First-principles data

compound; space group; theory; remark; result; measured
MnCd15As32; I222; r2SCAN+rVV10; -; largest spin moment on one atom 4.509 μB; -
NaNiF3; Cmcm; PBEsol+SOC; not the ground state; "largest spin moment on one atom 1.663 μB; largest orbital moment on one atom, in size 0.147 μB"; NaNiF3 (orthorhombic, Pnma): ordered moment 2 μB (for Ni, 4.2 K)